RPBE at r2SCAN's lattice predicts that a C dopant on a Si site neighboring an interstitial H atom (C_Si–H_i) in α-quartz SiO2 (charge state +1, C1 symmetry) has a d(H–O) at the defect of 0.974 Å, a H···O distance from the defect H atom to the nearest acceptor it points toward of 2.198 Å and a mean C–O distance (defect C to 3 O neighbours) of 1.293 Å.
PBEsol (partly with r2SCAN force constants) + T-matrix and Boltzmann transport predicts that a Cr dopant on an Al site (Cr_Al) in corundum (Al2O3) (neutral defect with 3 unpaired electrons, concentration 1 × 10²⁰ cm⁻³, directionally averaged) (remark: the same calculation in r2SCAN missed its lab check; leaves out scattering by the defect's spin or reorientation) has a lattice thermal conductivity κ_L at 200 K of 63.4 W m⁻¹ K⁻¹, a lattice thermal conductivity κ_L at 400 K of 24.1 W m⁻¹ K⁻¹ and a lattice thermal conductivity κ_L at 600 K of 15.4 W m⁻¹ K⁻¹.
ωB97X-D3(BJ) predicts that gaseous CuHCl (name: chlorohydridocopper) has a ZPE correction of 0.179 eV.
HSE06 on r2SCAN geometries predicts that the recoil ejection of F from the surface of F-terminated Si(100)-(2×1) (one F per dimer atom) (kick 50° from the outward normal at a random open azimuth to the F atom, which has 1 F-Si bond to the surface and is outermost, 1.18 nm² cell at 0 K) (remark: the same calculation in r2SCAN missed its lab check on differences between elements' cohesive energies) has an energy to remove a neutral F atom to infinity without relaxation of 5.61 eV.
r2SCAN+rVV10 + transition-state theory with a kT/h prefactor predicts that a normal Si-Si bond near the interface between nitrided SiO2 and Si(001) (1.2 Å into the Si from interface 1, total charge 0, reaction: Si-Si + H2O → Si-OH + H-Si) (remark: one path at one site in one model; not checked against measurements) has a lg(k_f/s⁻¹), ZPE-corrected, at 125 °C of -10.3, a lg(k_f/s⁻¹), ZPE-corrected, at 400 °C of -0.6, a log10 of the reverse-reaction rate per second with zero-point vibrational energy correction, 125 °C of -4.5 and a log10 of the reverse-reaction rate per second with zero-point vibrational energy correction, 400 °C of 2.8.
PBEsol ΔSCF on r2SCAN+rVV10 geometries predicts that a C atom (in CH3; bonded to 3 H, and to Si of the surface) of reacted GaMe3 (split into C2H6Ga (on Ge) and CH3 (on Si)) on Si0.5Ge0.5(100)-(2×1), with one H on each dimer atom (coverage 0.82 per nm²) (remark: its lab check passed, but had no case like this; one random arrangement of the alloy; other products may be lower) has a C 1s binding energy (referenced to the vacuum level of the adsorbate-free surface, calibrated to one measured line) of 289.03 eV.
transition-state theory on HSE06-D3(BJ)//r2SCAN+rVV10 predicts that the reaction N-H* + Ru(EtCp)2 → N-Ru(EtCp)* + EtCpH (Ru(EtCp)2 = bis(ethylcyclopentadienyl)ruthenium) at a full inhibitor layer of butanoic acid (bound by nPrCOOH + NH2* → C4H7O2* + NH3; 4.3 per nm²), less one molecule per cell, on NH2/NH-terminated amorphous Si3N4 (4.3 NH2/nm², 4.3 NH/nm²) (1.16 nm² supercell, gas pressure 10 Pa) (remark: not checked against measurements; an unconfirmed saddle; its edge-sharing tetrahedra may be unusually reactive; one patch of a glass that a learned potential made; the slab has a lower form; with estimated vibrations) has an Arrhenius activation energy E_a with the adsorbed state as initial state, T = 250 °C of 4.16 eV, a decadic logarithm of the rate coefficient in s⁻¹ for reaction out of the adsorbed state at 250 °C of -27.1, a decadic logarithm of the reverse reaction rate constant, k in s⁻¹, at 250 °C of 1.3 and a lg of the reactive collision probability at the surface at 250 °C of -39.0.
PBEsol on r2SCAN+rVV10 geometries predicts that a freestanding (001)-oriented tetragonal Hf0.5Zr0.5O2 (P42/nmc) thin film with a thickness of 6 cation layers (Miller indices referred to a 3.6 × 3.6 × 5.2 Å cell, alternating Hf and Zr planes, 3 H2O adsorbed per 26 Å² cell on each surface) (remark: not checked against measurements) has an energy of the parent bulk crystal relative to the bulk monoclinic (P21/c) phase of 106.7 meV per cation.